Simulation summary

Task: estimate the HSE06 result for SrBiFeSnO<sub>6</sub> (R3, No. 146) (remark: not the ground state).
Answer: elastic constant C44 70.67 GPa, largest spin moment on one atom 4.190 μB, Poisson's ratio (Hill average) 0.288, longitudinal speed of sound in a polycrystal 5.647 km/s, transverse speed of sound in a polycrystal 3.083 km/s and elastic Debye temperature 436.8 K